| Compound | Space group | Case | Functional | Result |
|---|---|---|---|---|
| Y2Cu5Zn5 | No. 47 | - | r2SCAN | CIE L* 83; redness (a*) 0.00; CIELAB b* 19; CIE 1976 a,b chroma 19 |
| zircon-type scandium arsenate | No. 141 | - | r2SCAN | Pugh's ratio B/G 2.11; speed of sound (longitudinal) 7.75 km s⁻¹; transverse sound velocity 4.17 km s⁻¹; Debye-averaged speed of sound 4.66 km s⁻¹; Debye temperature 614 K; lower limit of lattice thermal conductivity 1.8 W/m-K |
| NaMn2AcF8 | No. 82 | - | r2SCAN+U | mean Bader atomic volume of sodium 8.5 Å^3; mean Bader atomic volume of manganese 10.9 Å^3; mean Bader atomic volume of actinium 20.6 Å^3; mean Bader atomic volume of fluorine 15.3 Å^3 |
| BaMg2Sn4 | Immm | - | r2SCAN | optical dielectric constant (real part, 633 nm) 10; imaginary dielectric function ε_2(633 nm) 25 |
| BaAg2Al | No. 194 | - | r2SCAN | mean Bader atomic volume of barium 31.2 Å^3; mean Bader atomic volume of silver 28.2 Å^3; mean Bader atomic volume of aluminum 20.0 Å^3 |
| Zn2SnSiN4 | No. 82 | - | HSE06 | theoretical energy band gap 2.77 eV |
| TaAl10 | Fd-3m | - | r2SCAN | elastic shear modulus 47.1 GPa; E-modulus 121 GPa; Poisson's ratio (μ) 0.29; D_calc 3.85 g/cm3; bulk modulus (K) 95.0 GPa; universal anisotropy factor A_U 1.5 |
| CsLiB2Cl8 | R-3 | - | r2SCAN+rVV10 | quadrupole asymmetry parameter for boron 0.00; magnitude of the B quadrupole coupling constant 0.079 MHz; highest pure quadrupole resonance frequency of boron 0.039 MHz |
| BaSrAmSbO6 | P-1 | - | r2SCAN | electron effective mass m_e* (11° off the b-axis) 5.2 m_0; effective electron mass at 11° to the ab-plane normal 10 m_0; electron effective mass along a direction 2° from [100] 14 m_0 |
| Nb2V4Co3C3 | No. 15 | - | r2SCAN | Nb 4d partial density of states at the Fermi level per eV per Nb atom 0.74; V 3d partial density of states at the Fermi level per eV per V atom 0.73; Co 3d partial density of states at the Fermi level per eV per Co atom 0.54; C 2p partial density of states at the Fermi level per eV per C atom 0.077 |
| LaRuRhAs2 | No. 119 | - | r2SCAN | 400–700 nm absorption cross section per volume of a sphere in water in the small-particle limit 17 μm²/μm³; 700–1350 nm absorption cross section per volume of a sphere in water in the small-particle limit 6.4 μm²/μm³ |
| Ra3In2UO9 | No. 164 | - | r2SCAN | n-type DOS effective mass 27 m_0; conduction-band effective DOS at room temperature 3.6e+21 per cm³; energy difference between the first and second conduction bands 0.79 eV; m_h 2.6 m_0; valence band DOS mass 5.1 m_0; effective density of states at the valence band edge at room temperature 2.9e+20 per cm³ |
| Pd3Zn3Al2 | No. 189 | - | r2SCAN | mean Bader atomic volume of palladium 20.5 Å^3; mean Bader atomic volume of zinc 13.6 Å^3; mean Bader atomic volume of aluminum 7.0 Å^3 |
| CsY(SO4)2 | No. 147 | - | r2SCAN | mean net atomic charge of Cs from Bader analysis 0.93 e; mean net atomic charge of Y from Bader analysis 2.39 e; mean net atomic charge of S from Bader analysis 4.12 e; mean net atomic charge of O from Bader analysis -1.44 e |
| Ba4Sn3O10 | No. 64 | 119Sn Mössbauer resonance | r2SCAN | average Mössbauer isomer shift (IS) referenced to CaSnO3 or SnO2 0.28 mm/s |
| YScCu2Si2 | P-3m1 | - | r2SCAN | DOS at E_F 0.34 per eV per atom |